Calculated properties

According to DFT-PBEsol, NbWO₄ (space group Cmmm) (uniaxially strained by -0.8% along [100]) has a theoretical bandgap energy of 0.00 eV.
At the r²SCAN+rVV10 level, InBSb₂ (space group Pmma) (remark: doubtful: it includes the strain energy of another functional's geometry) shows a formation energy of 0.50 eV/atom.
At the DFT-PBEsol level, FeCrSiGe (space group P2₁) (+1% biaxial strain in (100), no Poisson relaxation) shows a net magnetization of 0.36 μB/atom.
According to DFT-PBE, Cu₄SiCO₆ (space group C2) (under 2 GPa pressure) has an a-axis lattice constant of 5.849 Å, a b-axis lattice constant of 11.11 Å, a c-axis length of 5.721 Å, a density of 3.804 g/cc, a mean nearest-neighbour distance of 1.607 Å and a distance from carbon to the closest atom in its first coordination shell of 1.277 Å.
At the PET-OMat-S (machine-learned potential) level, CaGeP₂ (space group P3m1) (remark: without LO-TO splitting) shows a top zone-centre optical mode of 406 cm^-1.
At the DFT-r2SCAN level, PdNiGe₂ (space group Pmn2₁) (under biaxial strain of +2.4% in the (001) plane) shows a density of states N(E) averaged over approximately E_F ± 0.2 eV of 0.280 states/eV per atom.
According to DFT (LDA), Mn₃Ni₃AsP₂ (space group P6̄) (remark: not the ground state) has a net magnetization of 0.87 μB/atom.
According to DFT-PBEsol, LiCa₃MgB₃N₆ (space group R3̄m) (+3.6% biaxial strain in (0001), no Poisson relaxation) has a static relative permittivity of 27.4.